GGA-PBE predicts that a neutral missing O atom (v_O) (site 3 of 4) in monoclinic TaNbO5 in P21/m, No. 11 (28-atom simulation cell, with respect to the elemental phases) has a defect formation energy of 5.65 eV.

GGA-PBEsol gives a neutral missing Co atom (v_Co) in spinel cobalt(II) chromite (28-atom simulation cell, with respect to the elemental phases) a defect formation energy of -0.07 eV.

r²SCAN predicts that a neutral missing Pb atom (v_Pb) (site 5 of 5) in triclinic Pb5CdS5Te in P1, No. 1 (24-atom simulation cell, with respect to the elemental phases) (remark: doubtful: it includes the strain energy of another functional's geometry) has a defect formation energy of 2.14 eV.

PET-OMat-S+D3(BJ) (machine-learned potential) predicts that a neutral As interstitial (As_i) in trigonal ordered In0.5Ga0.5As in P3m1, No. 156 (36-atom simulation cell, with respect to the elemental phases) has a defect formation energy of 2.08 eV.

SevenNet-l3i5 (machine-learned potential) predicts that a neutral Mo vacancy in NbMoS2Se2 in P-6m2 (24-atom cell, from the pure elements) (remark: doubtful: it includes the strain energy of another functional's geometry) has a defect formation energy of 3.47 eV.

DFT-LDA predicts that a neutral Mo vacancy (next to 2 S and 4 Se) in Mo2SSe3 in Imm2 (24-atom cell, from the pure elements) (remark: doubtful: it includes the strain energy of another functional's geometry) has a defect formation energy of 5.95 eV.

r²SCAN gives neutral antisite Si on the Ge sublattice (Si_Ge) (3-fold site) in trigonal ordered Sn0.25Si1.25Ge0.5C in P3m1, No. 156 (48-atom simulation cell, with respect to the elemental phases) a defect formation energy of -0.27 eV.

LAK predicts that a neutral missing Sn atom (v_Sn) (next to 1 Ge and 3 Sn) in triclinic ordered Sn0.25Ge0.75 in P1, No. 1 (24-site supercell, μ_Sn at the Sn-rich limit) (remark: doubtful: it includes the strain energy of another functional's geometry) has a defect formation energy of 0.43 eV.

revPBE+D3(BJ) predicts that a neutral interstitial H atom (H_i) in tetragonal rutile tin(IV) oxide (biaxially strained by +3% in the (001) plane, supercell of 24 atoms, oxygen-rich) (remark: doubtful: it includes the strain energy of another functional's geometry) has a defect formation energy of 0.55 eV.

GGA-PBE predicts that a neutral Ta vacancy in rock-salt TaC in Fm-3m (32-atom cell, Ta-rich) has a defect formation energy of 4.13 eV.

PET-OMAD-S (machine-learned potential) gives a neutral missing C atom (v_C) (next to 3 Nb and 3 Ta) in rhombohedral ordered Ta0.75Nb0.25C in R-3m, No. 166 (32-atom simulation cell, with respect to the elemental phases) a defect formation energy of 0.19 eV.

DFT-LDA gives neutral antisite S on the Pt sublattice (S_Pt) (next to 2 S and 4 Se) in monoclinic TiPt3SSe7 in Pm, No. 6 (24-atom simulation cell, with respect to the elemental phases) (remark: doubtful: it includes the strain energy of another functional's geometry) a defect formation energy of 1.81 eV.

MACE-MPA-0 (machine-learned potential) predicts that a neutral missing K atom (v_K) in rhombohedral ordered Cs0.5K0.5Br in R-3m, No. 166 (28-atom simulation cell, with respect to the elemental phases) has a defect formation energy of 2.94 eV.

GGA-PBEsol predicts that a neutral missing N atom (v_N) in tetragonal Cu2NF in P-4m2, No. 115 (32-atom simulation cell, with respect to the elemental phases) has a defect formation energy of -1.25 eV.

PET-MAD-S 1.6 (machine-learned potential) predicts that a neutral C interstitial (C_i) in cubic Sc4C3N in Pm-3m, No. 221 (32-atom simulation cell, with respect to the elemental phases) has a defect formation energy of -1.27 eV.

GGA-PBE gives a neutral interstitial O atom (O_i) in tetragonal lanthanum carbide (24-site supercell, μ_La at the La-rich limit) a defect formation energy of -2.68 eV.

PBE+D3(BJ) predicts that a neutral interstitial O atom (O_i) in trigonal PtTe2 (platinum ditelluride) in P-3m1, No. 164 (27-site supercell, μ_Te at the Te-rich limit) has a defect formation energy of 0.09 eV.

GGA-PBE predicts that a neutral missing Zn atom (v_Zn) (site 1 of 3) in orthorhombic ordered Mg0.375Zn0.625O in Amm2, No. 38 (32-atom simulation cell, with respect to the elemental phases) (remark: doubtful: it includes the strain energy of another functional's geometry) has a defect formation energy of 5.92 eV.

DFT-LDA predicts that a neutral missing Al atom (v_Al) (site 2 of 2) in trigonal InAl2As3 in P3m1, No. 156 (24-atom simulation cell, with respect to the elemental phases) (remark: doubtful) has a defect formation energy of 3.09 eV.

SevenNet-l3i5 (machine-learned potential) gives neutral antisite Fe on the Sb sublattice (Fe_Sb) in half-Heusler TaFeSb in F-43m, No. 216 (24-atom simulation cell, with respect to the elemental phases) a defect formation energy of 2.39 eV.

SevenNet-0 (machine-learned potential) gives neutral antisite Sn on the Ge sublattice (Sn_Ge) in monoclinic ordered Sn0.5Ge0.25Si0.25O2 in Pm, No. 6 (48-atom simulation cell, with respect to the elemental phases) a defect formation energy of 0.06 eV.

GGA-PBEsol predicts that a neutral missing Se atom (v_Se) in monoclinic Cd3SeTe2 in C2, No. 5 (24-atom simulation cell, with respect to the elemental phases) has a defect formation energy of 2.08 eV.

PET-OMat-S (machine-learned potential) predicts that neutral antisite Ti on the Si sublattice (Ti_Si) in hexagonal pentatitanium trisilicide (32-site supercell, μ_Si at the Si-rich limit) has a defect formation energy of 4.33 eV.

MACE-MPA-0+D3(BJ) (machine-learned potential) gives a neutral missing Te atom (v_Te) (site 1 of 5) in triclinic ordered Sb2Te2.5Se0.5 in P1, No. 1 (30-atom simulation cell, with respect to the elemental phases) a defect formation energy of 1.23 eV.

PET-OMat-S (machine-learned potential) gives a neutral missing Al atom (v_Al) (site 2 of 4) in monoclinic WPt6Al6 in Cm, No. 8 (26-atom simulation cell, with respect to the elemental phases) a defect formation energy of 2.41 eV.

r²SCAN gives neutral antisite In on the Sb sublattice (In_Sb) (site 3 of 4) in monoclinic Al2InGa3Sb6 in Cm, No. 8 (36-atom simulation cell, with respect to the elemental phases) a defect formation energy of 1.79 eV.

GGA-PBEsol predicts that a neutral missing S atom (v_S) (next to 4 N, 2 S, 2 Se and 5 Ta) in tetragonal ordered TaNSe0.25S0.75 in I4mm, No. 107 (24-atom simulation cell, with respect to the elemental phases) has a defect formation energy of 1.38 eV.

SevenNet-0 (machine-learned potential) predicts that a neutral interstitial H atom (H_i) in orthorhombic W2MoSi6 in C222, No. 21 (36-atom simulation cell, with respect to the elemental phases) has a defect formation energy of 1.00 eV.

r²SCAN gives a neutral missing N atom (v_N) (site 3 of 3) in rhombohedral ordered Sc0.8In0.2N in R-3m, No. 166 (30-atom simulation cell, with respect to the elemental phases) a defect formation energy of 4.15 eV.

SevenNet-l3i5+D3(BJ) (machine-learned potential) gives a neutral missing O atom (v_O) (site 2 of 3) in trigonal CeOS in P3m1, No. 156 (36-atom simulation cell, with respect to the elemental phases) a defect formation energy of 5.09 eV.

GGA-PBEsol predicts that a neutral missing C atom (v_C) (site 1 of 2) in rhombohedral Si2CGe in R3m, No. 160 (32-atom simulation cell, with respect to the elemental phases) has a defect formation energy of 1.28 eV.

SevenNet-l3i5 (machine-learned potential) predicts that a neutral Ga-on-Al antisite in In2GaAlN4 in Pm (32-atom cell, from the pure elements) has a defect formation energy of 1.64 eV.